an O vacancy in amorphous In-Zn oxide (In:Zn = 5:1), 174-atom sample no. 4 by HSE06 + transition-state theory with r²SCAN prefactors (remark: a learned potential made the glass; not checked against measurements; corrected for the glass's own relaxation) => Ea from an Arrhenius fit of the defect diffusivity over 100–400 °C, charge state +2 1.17 eV, log10 of the diffusion pre-exponential factor D0 in cm²/s, charge state +2, 100 to 400 °C -2.3
second transition state in the aqueous oxidation of the Si-Si bond of Si(OSiH3)(SiH3)2-SiH3 (a cluster model of silicon under its native oxide) by peracetic acid, 3 further explicit waters, etchant at 1 mol/L, multistep oxidation; at this point: Si-O forms, Si-Si breaks, O-O breaks and H transfer by B3LYP-D4/C-PCM => length of the Si–Si bond to the leaving group 2.423 Å, imaginary frequency magnitude 426 cm⁻¹
gaseous TaEtCl, name: chloro(ethyl)tantalum by ωB97M-V//ωB97X-D3(BJ) (remark: a ground state's spin is unsure) => Ta 6s character of the excess-electron orbital in the relaxed anion 57 %, Ta 5d character of the excess-electron orbital in the relaxed anion 34 %, proportion of the added electron's orbital lying outside the occupied shells of the free atoms at the optimized anion geometry 6 %, root-mean-square (RMS) radius of the orbital occupied by the extra electron in the geometry-optimized anion 2.2 Å
lone Cu atom adsorbed on Rh(111) with both in-plane lattice constants expanded by 3% by RPBE (remark: not checked against measurements; the program warned about an electronic state) => hopping diffusion barrier E_hop along the lowest-barrier direction 0.102 eV
niobium subnitride (P-31m), interstitial tungsten atom by RPBE on r²SCAN geometries (remark: not checked against measurements; a lower, disordered structure isn't counted; it pushes an atom of N off its site) => dissolution energy of W, referenced to bulk W 7.43 eV
aqueous [Ba(NO3)(H2O)8]⁺, distorted capped square antiprismatic, singlet, ligand bound by 1 O; ligand, in any protonation state: nitrate by B3LYP-D4/C-PCM with no outer waters => Ba–ligand bond length (O donor) 2.879 Å, shortest Ba–OH2 bond length 2.807 Å, longest Ba–O(H2O) bond 2.988 Å
Sc-substituted polar orthorhombic Hf0.5Zr0.5O2 with Sc on 6.25% of cation sites and 1.56% of the O sites vacant to compensate it, (111) film, εxx = εyy = +1%, single SQS cell (Hf15Zr15Sc2O63) by r²SCAN+rVV10 => mean Sc charge state from Bader partitioning, positive for electron loss 2.12 e, mean Hf charge state from Bader partitioning, positive for electron loss 2.73 e, mean Zr charge state from Bader partitioning, positive for electron loss 2.69 e, mean O charge state from Bader partitioning, positive for electron loss -1.36 e
amorphous indium gallium zinc oxide with an atomic ratio of In:Ga:Zn = 2:2:1, O atom (of a hydroxyl; neighbours Ga at 2.02 Å (which has 5 O), Zn at 2.07 Å (4 O), In at 2.48 Å (6 O); H at 0.979 Å; 0.98 Å from the defect) at interstitial H (charge +1; as a hydroxyl; nearest metals Ga at 2.5 Å, Zn at 2.6 Å, In at 2.8 Å, In at 2.8 Å and In at 3.0 Å), broadened by 1 eV, energy scale aligned to the experimental peak of ZnO by LAK with a full core hole on r²SCAN geometries (remark: not checked against measurements; a learned potential made the glass) => σ_abs at the only O K-edge peak 1.44 Mb
gas-phase dissociative ionization e⁻ + toluene → Ph + CH3⁺ + 2 e⁻ by PBE0-D3(BJ)//ωB97X-D3(BJ) => thermochemical onset at 0 K 14.29 eV
formation of Ru(CH3C(O)CHC(CH2)O)(acac)* and H* from Ru(acac)2* on Ru(10-15), acac: acetylacetonate by RPBE//rev-vdW-DF2 (remark: this method puts whole depositions too far uphill) => reaction energy with each species adsorbed separately -0.59 eV
the transition state of the gas-phase reaction WCl5 + cyclo[OSiH2OSiH2OSiH2] → W(OSiH2OSiH2OSiH2Cl)Cl4, doublet path; second reactant: a molecular model of a siloxane ring of three Si; surface modeled: silica by ωB97X-D3(BJ) => imaginary frequency magnitude 161 cm⁻¹, net Hirshfeld charge on the first reactant moiety 0.01 e, sum of atomic spin populations over the first reactant 0.99
amorphous InGaZnO4, O atom (bonded to 1 In and 2 Ga; 2.97 Å from the defect) (the lower in coupling of 2 such) at an O vacancy holding one H (charge +1; as H on metal; the missing O was bonded to 2 In and 1 Ga; nearest metals Ga at 1.8 Å, In at 2.2 Å, In at 3.0 Å, Ga at 3.7 Å and Ga at 3.7 Å) by LAK on r²SCAN geometries (remark: such values missed their lab check; a learned potential made the glass) => nuclear quadrupole coupling constant C_Q of ¹⁷O 4.67 MHz
(Mg, Hf)-codoped w-AlN with Mg on 16.7% and Hf on 16.7% of cation sites, (0001)-oriented film at -3% biaxial strain, single Al32Mg8Hf8N48 special quasirandom structure, monodomain by LDA (remark: not checked against measurements) => stiffness matrix element C11 333 GPa, stiffness matrix element C12 165 GPa, stiffness matrix element C13 129 GPa, stiffness matrix element C33 299 GPa, stiffness matrix element C44 75 GPa
a-Si3N4 surface bearing 4.3 NH2 groups and 4.3 NH groups per nm², RuO4 adsorbed on a full inhibitor layer of butyltrihydroxysilane (bound by Si(nBu)(OH)3 + NH2* → SiC4H11O3* + NH3; 3.4 per nm²), 1.16 nm² of surface per supercell by HSE06-D3(BJ)//r²SCAN+rVV10 (remark: not checked against measurements; one patch of a glass that a learned potential made; the slab has a lower form) => molecular ΔE_ads (negative for binding) -0.41 eV
a-InGaO (In:Ga = 1:2), In atom (bonded to 5 O at 2.05 to 2.27 Å), melt-quench model no. 2, without defects by r²SCAN with semicore states (remark: such values missed their lab check, which had only other elements; a learned potential made the glass) => ¹¹⁵In quadrupolar coupling constant C_Q -323 MHz
ZnO (P63mc) with La on 6.25% of the Zn sites (2.6×10²¹ cm⁻³), periodic array of neutral dopants, at the undoped r2SCAN lattice, no spin-orbit coupling by r2SCAN (remark: not checked against measurements) => Ω_cell × rms electron–dopant matrix element Mkk′ for k and k′ 0.60 Å⁻¹ apart at 1.05 eV from the band edge 53 eV Å³
amorphous indium gallium zinc oxide with an atomic ratio of In:Ga:Zn = 5:1:6, In atom (bonded to 5 O; 2.49 Å from the defect) at an O vacancy holding two H (charge +2; as one H on metal and a hydroxyl; the missing O was bonded to 3 In; nearest metals In at 2.0 Å, In at 2.3 Å, In at 2.6 Å, In at 2.9 Å and In at 3.3 Å) by LAK on r²SCAN geometries (remark: such values missed their lab check, which had only other elements; a learned potential made the glass) => ¹¹⁵In quadrupolar coupling constant C_Q 207 MHz
amorphous In-Ga-Zn oxide (In:Ga:Zn = 5:1:3), O atom (bonded to 3 In and 1 Ga; 3.39 Å from the defect) at an O vacancy holding two H (charge +2; as one H on metal and a hydroxyl; the missing O was bonded to 3 In and 1 Zn; nearest metals In at 2.1 Å, In at 2.1 Å, In at 2.6 Å, Zn at 2.7 Å and In at 3.6 Å) by HSE06 on r²SCAN geometries (remark: such values missed their lab check; a learned potential made the glass; includes a lasting rearrangement of the glass) => nuclear quadrupole coupling constant C_Q of ¹⁷O 3.09 MHz
perovskite SrTiO3, (001) film clamped to the lattice of SrRuO3, space group Cc, pseudocubic axes a ≤ b, single domain at 0 K and fixed strain by r²SCAN+rVV10 with PBEsol's Born charges and ε∞ (remark: this method missed its lab check; functionals disagree on how polar it is; the cell is polar, so this may be a frozen ferroelectric's response; its symmetry isn't settled; r2SCAN+rVV10 missed a lab check of how strain shifts anatase's soft mode; omits the quantum motion that keeps real SrTiO3 non-polar) => P_ind normal to the film (E = 1 MV/cm, softer sense) 20.81 μC/cm², out-of-plane energy storage density at 1 MV/cm (softer polarity) 6.14 J/cm³
P6₃mc phase of ZnO with 1.39% of its zinc atoms replaced by gallium (5.9×10²⁰ cm⁻³), neutral dopants in a periodic supercell, undoped r2SCAN lattice parameters, without SOC by r2SCAN (remark: not checked against measurements) => valence band edge shift due to doping (lowest split component) -0.267 eV, spectral weight in the lowest-energy level arising from valence band edge splitting 10 %, energy shift upon doping of the second-lowest component of the split valence band maximum 0.007 eV, spectral weight carried by the second-lowest component of the split valence band maximum 86 %
L12 zirconium trialuminide (Pm-3m) by r²SCAN + Boltzmann transport (remark: this method missed its lab check) => phonon contribution to the electrical resistivity at 295 K 9.81 uOhm cm, phonon contribution to the electrical resistivity at 373 K 12.9 uOhm cm, phonon contribution to the electrical resistivity at 673 K 24.6 uOhm cm
the aqueous reaction HF + SiHF2(OH) → SiF3(OH) + H2, undissociated molecules at 1 mol/L in pure water, no explicit solvent by PBE0-D3(BJ)/SMD//B3LYP-D4 (remark: checked against only a few measurements; the continuum hydrates HF too weakly) => reaction Gibbs energy ΔrG at 25 °C -98.9 kJ mol⁻¹
C_N in the TiN(001)/m-ZrO2(010)/TiN(001) stack with 5.5 excess O per nm², electrode surface layer at interface 1, local coordination 5×Ti, areal concentration 9.2×10¹³ cm⁻² by HSE06 (remark: one site in one model) => Bader charge of the C atom -1.76 e
gas-phase reaction GeH2(NH2)⁻ → GeH2 + NH2⁻ by ωB97M-V//ωB97X-D3(BJ) (remark: not checked against measurements) => D(0 K) 3.21 eV
capture of a free electron by vapor-phase Ru(CO)3(NH3) with dissociation to Ru(CO)2(NH3)⁻ + CO by r²SCAN-D4//ωB97X-D3(BJ) (remark: not checked against measurements) => thermochemical onset at 0 K 1.15 eV
Ne–Br pair (neutral atoms, isolated), most stable electronic state found by scalar-relativistic r²SCAN => gap from the lowest to the next electron configuration found with the atoms 0.25 Å apart 0.90 eV, gap from the lowest to the next electron configuration found with the atoms 2.2 Å apart 0.69 eV, gap from the lowest to the next electron configuration found with the atoms 2.4 Å apart 0.37 eV, gap from the lowest to the next electron configuration found with the atoms 2.6 Å apart 0.20 eV, gap from the lowest to the next electron configuration found with the atoms 2.8 Å apart 0.10 eV
gaseous Ru(OMe), name: methoxoruthenium by B2GP-PLYP-D3(BJ)//ωB97X-D3(BJ) (remark: the doublet is spin-contaminated, so the true gap may differ much) => E_elec(S = 1/2) − E_elec(S = 3/2) 0.60 eV
interstitial Na atom in organosilicate glass (SiCOH) with 25% CH2 bridges, energetically preferred site of each cell, arithmetic mean over cells by PBEsol on r²SCAN geometries (remark: not checked against measurements; the glass is a bond-switching model; charge or spin leaves the guest in some cells) => (+1/0) CTL above the VBM 4.38 eV
gas-phase dissociative ionization e⁻ + Ru(acac)(CO)2 → Ru(CO)2⁺ + acac + 2 e⁻, acac: acetylacetonato by PBE0-D3(BJ)//ωB97X-D3(BJ) (remark: not checked against measurements) => thermochemical onset at 0 K 11.80 eV
the gas-phase dissociative electron attachment e⁻ + Ti(NMe2)(OH) → Ti(OH)⁻ + NMe2 by CCSD(T)//ωB97X-D3(BJ) (remark: not checked against measurements) => thermochemical onset at 0 K 2.98 eV
amorphous In-Ga-Zn oxide (In:Ga:Zn = 1:4:1), Ga atom (neighbours O at 1.81, 1.85, 1.86 and 1.92 Å; nearest metal Ga at 2.90 Å; 4.75 Å from the defect) at an O vacancy (charge +1; the missing O was bonded to 1 In, 2 Ga and 1 Zn; nearest metals In at 2.1 Å, Ga at 2.4 Å, Zn at 2.6 Å, Ga at 2.8 Å and Zn at 3.2 Å) by HSE06 on r²SCAN geometries (remark: a learned potential made the glass; this form is never the stable one in HSE06) => integrated s spin density within the atom's PAW sphere 0.004 electrons, p contribution to the atom's net spin in its projector augmented-wave (PAW) sphere 0.004 electrons, local d spin magnetization in the PAW sphere 0.000 electrons
H-containing amorphous SiOCN (11 at.% H, simulated as Si40O40N18C10H14), reaction Si-N + HCl → Si-Cl + H-N of one molecule with one Si-N bond, averaged over 3 representative bonds by rev-vdW-DF2 on r²SCAN+rVV10 geometries (remark: the same calculation in r2SCAN+rVV10 missed its lab check on reaction energies; the glass is a bond-switching model; many such bonds gave no path; at some sites the attacked bond doesn't fully break) => ΔrE relative to the infinitely separated molecule and glass, negative if exoergic 0.96 eV